First-principles data

ScRh2NiB [P4/mmm] by MACE-MPA-0 (machine-learned potential) => lowest optical-branch frequency at the BZ center (negative for an imaginary mode) 100.9 1/cm
ZnMg2 [I4/mcm] by HSE => lowest optical-branch frequency at the BZ center (negative for an imaginary mode) 108.0 1/cm
Cs2Rb2BeAsP [R3m], biaxial ε_∥ = +0.75%, (0001) plane by GGA-PBEsol => lowest optical-branch frequency at the BZ center (negative for an imaginary mode) 31.77 1/cm
Ta8Al [I4/mmm] by PET-OMAD-S (machine-learned potential) => lowest optical-branch frequency at the BZ center (negative for an imaginary mode) 56.47 1/cm
Al2In2P3As [P3m1] by GGA-PBEsol => lowest optical-branch frequency at the BZ center (negative for an imaginary mode) 45.65 1/cm
LaLuNb2O8 [Cm], biaxial ε_∥ = +2%, (001) plane by r²SCAN => lowest optical-branch frequency at the BZ center (negative for an imaginary mode) -98.53 1/cm, average high-frequency dielectric constant 4.841, n_∞ (orientational average) 2.200
TiS [P-6m2] by GFN1-xTB (tight binding) => lowest optical-branch frequency at the BZ center (negative for an imaginary mode) 240.4 1/cm
SrHfNiAs2 [I-4m2] by HSE => lowest optical-branch frequency at the BZ center (negative for an imaginary mode) 76.52 1/cm
In2Se5S [P1] by HSE06+D3(BJ) => lowest optical-branch frequency at the BZ center (negative for an imaginary mode) 38.68 1/cm
VCo3 [Pm-3m] by r²SCAN => lowest optical-branch frequency at the BZ center (negative for an imaginary mode) 214.9 1/cm
Mg2Cd2HgTe5 [R3m], biaxial ε_∥ = -1.2%, (0001) plane by PET-OMat-S (machine-learned potential) => lowest optical-branch frequency at the BZ center (negative for an imaginary mode) 17.05 1/cm
AuAlSe2 [P42/m] by PET-OMAD-S (machine-learned potential) => lowest optical-branch frequency at the BZ center (negative for an imaginary mode) 39.69 1/cm
BaAs3 [C2/m], biaxial ε_∥ = +0.8%, (001) plane by r²SCAN => lowest optical-branch frequency at the BZ center (negative for an imaginary mode) 44.99 1/cm
BAl3P3Sb [P3m1] by GGA-PBEsol => lowest optical-branch frequency at the BZ center (negative for an imaginary mode) 48.69 1/cm
Ir2Rh [Immm] by r²SCAN => lowest optical-branch frequency at the BZ center (negative for an imaginary mode) 129.4 1/cm, λ 0.411, electron mean free path λ (300 K) 7.639 nm
GePTe3 [R-3], biaxial ε_∥ = +1.5%, (0001) plane by rVV10 => lowest optical-branch frequency at the BZ center (negative for an imaginary mode) 37.79 1/cm
ZrIn6 [Fm-3m] by GGA-PBEsol => lowest optical-branch frequency at the BZ center (negative for an imaginary mode) 15.52 1/cm, electron mean free path λ (300 K) 4.164 nm
VZr2 [P6/mmm] by SevenNet-0 (machine-learned potential) => lowest optical-branch frequency at the BZ center (negative for an imaginary mode) -83.59 1/cm
Mo2Ag2Cu [I4mm] by PET-OMat-S (machine-learned potential) => lowest optical-branch frequency at the BZ center (negative for an imaginary mode) 72.44 1/cm
BiGaF6 [R-3], using the BiInF6 cell parameters by GGA-PBEsol => lowest optical-branch frequency at the BZ center (negative for an imaginary mode) 38.38 1/cm, n_∞ (orientational average) 1.564, birefringence Δn (n_e − n_o) 0.026
CaMoAsO6 [P312], on the lattice of BaMoAsO6 by PET-OMat-S (machine-learned potential) => lowest optical-branch frequency at the BZ center (negative for an imaginary mode) 25.83 1/cm
Ti6In2N [P-3m1] by PET-OMat-S (machine-learned potential) => lowest optical-branch frequency at the BZ center (negative for an imaginary mode) 98.76 1/cm
ZrPdAg2 [I4/mmm] by BEEF-vdW => lowest optical-branch frequency at the BZ center (negative for an imaginary mode) 105.2 1/cm
CrC2 [P6/mmm], using the CrB2 cell parameters by GGA-PBEsol => lowest optical-branch frequency at the BZ center (negative for an imaginary mode) -473.3 1/cm
HfTiMnIr [P4mm] by GGA-PBEsol => lowest optical-branch frequency at the BZ center (negative for an imaginary mode) 116.3 1/cm
LiZn2AlO4 [I-42m] by GGA-PBEsol => lowest optical-branch frequency at the BZ center (negative for an imaginary mode) 152.7 1/cm, average high-frequency dielectric constant 3.622, n_∞ (orientational average) 1.903, birefringence Δn (n_e − n_o) -0.003
AlAs, biaxial ε_∥ = +1.5%, (110) plane by r²SCAN => lowest optical-branch frequency at the BZ center (negative for an imaginary mode) 344.4 1/cm, mean κ_lat (T = 300 K) 94.72 W/mK, average lattice thermal conductivity of the isotopically pure crystal at 300 K 94.72 W/mK [lab value: unstrained AlAs (F-43m): thermal conductivity 0.8 W/(cm K), or 80 W/(m K) (300 K)]
Bi2O2Se [I4/mmm] by r²SCAN => lowest optical-branch frequency at the BZ center (negative for an imaginary mode) 20.49 1/cm
Zr4CN3 [R-3m], +4.5% shear strain between [0001] and [1-100] by GGA-PBEsol => lowest optical-branch frequency at the BZ center (negative for an imaginary mode) 116.0 1/cm
Ca4SnN4 [P-1], using the Ca4TiN4 cell parameters by GGA-PBEsol => lowest optical-branch frequency at the BZ center (negative for an imaginary mode) 85.23 1/cm
CdZnSSe [P63mc] by r²SCAN => lowest optical-branch frequency at the BZ center (negative for an imaginary mode) 32.66 1/cm, mean κ_lat (T = 300 K) 9.759 W/mK, κ_L (⊥ c, 300 K) 10.71 W/mK, lattice thermal conductivity in the c direction at 300 K 7.851 W/mK, average lattice thermal conductivity of the isotopically pure crystal at 300 K 10.19 W/mK
chalcostibite CuSbS2 [Pnma] by MACE-MPA-0 (machine-learned potential) => lowest optical-branch frequency at the BZ center (negative for an imaginary mode) 31.12 1/cm